Calculated properties

According to PBEsol, cubic Pd₄BaGe₁₂ in #204 has a shear modulus G of 10 GPa and a modulus of elasticity in tension of 29 GPa.
According to r²SCAN, tetragonal ZnPt₂ in #139 has a shear modulus G of 73 GPa and a modulus of elasticity in tension of 196 GPa.
According to r²SCAN, orthorhombic VNbO₄ in #65 has a shear modulus G of 99 GPa and a modulus of elasticity in tension of 259 GPa.
At the r²SCAN level, hexagonal TiAl₂N₂ in #187 shows a shear modulus G of 92 GPa and a modulus of elasticity in tension of 235 GPa.
At the r²SCAN level, monoclinic Ni₅Ge₃ in #15 shows a shear modulus G of 65 GPa and a modulus of elasticity in tension of 174 GPa.
At the r2SCAN+U level, cubic manganese(II) arsenate in #212 shows a shear modulus G of 47 GPa and a modulus of elasticity in tension of 124 GPa.
According to r²SCAN, tetragonal Al₂TaTi in #139 has a shear modulus G of 81 GPa and a modulus of elasticity in tension of 205 GPa.
According to r²SCAN, cubic InTi₃B in #221 has a shear modulus G of 101 GPa and a modulus of elasticity in tension of 241 GPa.
According to r2SCAN+rVV10, Sc3Nb3Os8Sn2 in Pm-3m has a shear modulus G of 128 GPa and a modulus of elasticity in tension of 327 GPa.
At the r²SCAN level, Sc4GaS2 in Cmcm shows a shear modulus G of 49 GPa and a modulus of elasticity in tension of 125 GPa.
According to r²SCAN, orthorhombic AlNiLa in #62 has a shear modulus G of 31 GPa and a modulus of elasticity in tension of 82 GPa.
According to r2SCAN+rVV10, rhombohedral YKS₂ in #166 has a shear modulus G of 32 GPa and a modulus of elasticity in tension of 79 GPa.
According to r2SCAN+U, Ni8MnO9 in P-31m has a shear modulus G of 102 GPa and a modulus of elasticity in tension of 263 GPa.
According to r²SCAN, Na3Pt4Ga7 in Immm has a shear modulus G of 32 GPa and a modulus of elasticity in tension of 81 GPa.
According to r²SCAN, orthorhombic Ti₈C₂N₅ in #71 has a shear modulus G of 174 GPa and a modulus of elasticity in tension of 426 GPa.
According to r²SCAN, cubic MoHf₃N₄ in #221 has a shear modulus G of 149 GPa and a modulus of elasticity in tension of 380 GPa.